We ran r2SCAN meta-GGA on Ag3Ge2 (Pmma, #51) and found that its theoretical density is 7.89 g/cc, its decomposition energy (negative if stable) is 85 meV per atom, its E_coh is 3.19 eV/atom and its total DOS at the Fermi energy is 0.26 per eV per atom.

When 9R-barium ruthenium trioxide is calculated with r2SCAN meta-GGA, the heat of formation is -2.0 eV/atom.

We ran r2SCAN+rVV10 on SrAg2F4 (I4/mmm) and found that its theoretical density is 6.22 g/cc and its E_coh is 4.15 eV/atom.

We ran r2SCAN meta-GGA on MgSiO3 post-perovskite (Cmcm) and found that its theoretical density is 4.10 g/cc, its decomposition energy (negative if stable) is 246 meV per atom and its E_coh is 5.80 eV/atom. As measured, MgSiO3 (phase not stated) has a density of 3.18 g/cm³.

When LaNbV2Se5 (P1, #1) is calculated with r2SCAN+rVV10, the largest site-resolved magnetic moment is 2.25 μ_B, the Js is 0.04 T and the magnitude of the spin polarisation of the Fermi-level density of states is 66 %.

We ran r2SCAN+rVV10 on ThCu5Sb3 (Pm) and found that its theoretical density is 8.84 g/cc, its decomposition energy (negative if stable) is 41 meV per atom, its E_coh is 4.22 eV/atom and its total DOS at the Fermi energy is 0.30 per eV per atom.

When Ca4RuO6(11-20) surface (R-3c, #167) is calculated with r2SCAN meta-GGA, the ionization potential is 2.8 eV.

When TiMo2Be9 (R-3m, #166) is calculated with r2SCAN meta-GGA, the theoretical density is 4.52 g/cc, the decomposition energy (negative if stable) is -11 meV per atom, the E_coh is 4.46 eV/atom and the total DOS at the Fermi energy is 0.12 per eV per atom.

When Ba2NbMoO6 (P63/mmc, #194) is calculated with HSE06 hybrid DFT, the net magnetic moment μ is 0.0 Bohr magnetons per atom.

We ran r2SCAN+rVV10 on AgAsSe3 (P-1) and found that its heat of formation is -0.1 eV/atom.

We ran r2SCAN meta-GGA on Nd2CuTiO6 (P-1, #2) (remark: 4f moments left out) and found that its net magnetic moment μ is 0.0 Bohr magnetons per atom.

When MgMoF8 (P-3, #147) is calculated with r2SCAN+rVV10, the heat of formation is -3.0 eV/atom.

When YAgO2 (P63/mmc) is calculated with r2SCAN meta-GGA, the heat of formation is -2.5 eV/atom.

When Al2VO4 (P4122, #91) (double counting: following, bands: r2scan, kelvin: 600) is calculated with r2SCAN+DMFT at 600 K, the percentage of magnetic-ion-derived states at the poorer edge of the DMFT gap Eg, reported as 0 if Eg is zero or set by a wide band is 83 %.

When Bi2CoO5 (P1) is calculated with r2SCAN+U+rVV10, the heat of formation is -1.3 eV/atom.

We ran r2SCAN+U+rVV10 on Pb3TiO4 (Pm, #6) and found that its theoretical density is 8.95 g/cc, its decomposition energy (negative if stable) is 60 meV per atom and its total DOS at the Fermi energy is 0.07 per eV per atom.

When Zr2Nb3Sn3 (I4/m, #87) is calculated with r2SCAN meta-GGA, the atomic volume is 21 Å³/atom.

When ZnZrTe3 (Pm, #6) is calculated with r2SCAN+rVV10, the heat of formation is -0.8 eV/atom.

We ran HSE06 hybrid DFT on Ba2Zn4Mn2As2Te5 (I-4m2, #119) and found that its calculated bandgap energy is 0.8 eV.

When GeIrF8 (P-1) is calculated with r2SCAN+rVV10, the largest site-resolved magnetic moment is 0.44 μ_B and the Js is 0.00 T.

When Ag4CoS3 (P21/c) is calculated with r2SCAN+rVV10, the theoretical density is 7.03 g/cc, the decomposition energy (negative if stable) is 74 meV per atom, the E_coh is 3.53 eV/atom and the total DOS at the Fermi energy is 0.11 per eV per atom.

We ran r2SCAN meta-GGA on RbCeHgO3 (Pmmn, #59) and found that its theoretical density is 6.90 g/cc, its decomposition energy (negative if stable) is 57 meV per atom, its E_coh is 4.57 eV/atom and its total DOS at the Fermi energy is 0.38 per eV per atom.

We ran r2SCAN meta-GGA on CaSn8 (R-3m, #166) and found that its bulk modulus is 42 GPa.

When ClF6 (Im-3m, #229) is calculated with r2SCAN meta-GGA, the largest site-resolved magnetic moment is 0.14 μ_B, the Js is 0.00 T and the magnitude of the spin polarisation of the Fermi-level density of states is 0.00 %.